{"compound": "Cs2LiBiBr6", "space_group": "Fm-3m", "method": "HSE", "computed bandgap energy [eV]": 3.7}
{"compound": "NbTiSc₂N₄", "space_group": "P2/m, No. 10", "method": "r²SCAN", "computed bandgap energy [eV]": 0.0}
{"compound": "LiNaS", "space_group": "Pnma, No. 62", "method": "HSE", "computed bandgap energy [eV]": 4.3}
{"compound": "PtCs₂H₆", "space_group": "Fm3̄m, No. 225", "method": "HSE", "computed bandgap energy [eV]": 4.9}
{"compound": "FeCa₂TeO₆", "space_group": "P1̄, No. 2", "method": "HSE", "computed bandgap energy [eV]": 2.3}
{"compound": "Ca₂Cs₃Br₇", "space_group": "I4/mmm, No. 139", "method": "HSE", "computed bandgap energy [eV]": 5.6}
{"compound": "MnBiLi₄O₆", "space_group": "C2, No. 5", "method": "HSE", "computed bandgap energy [eV]": 2.2}
{"compound": "HgCd3Te4", "space_group": "I-42m", "method": "GW (G0W0 from r²SCAN)", "computed bandgap energy [eV]": 1.3, "measured": "Cd0.75Hg0.25Te (alloy, F-43m): optical gap = 1.15 eV (film, electrodeposited as x = 0.72, annealed at 300 C with Hg loss, optical absorption)"}
{"compound": "Ru₂EuAs₂", "space_group": "I4/mmm, No. 139", "method": "HSE", "computed bandgap energy [eV]": 0.0}
{"compound": "C12H20O2", "space_group": "P21", "method": "HSE", "computed bandgap energy [eV]": 5.8}
{"compound": "C₁₂H₁₆N₆O₁₀", "space_group": "P1̄, No. 2", "method": "HSE", "computed bandgap energy [eV]": 4.0}
{"compound": "WK₂F₆", "space_group": "C2/m, No. 12", "method": "HSE", "computed bandgap energy [eV]": 2.1}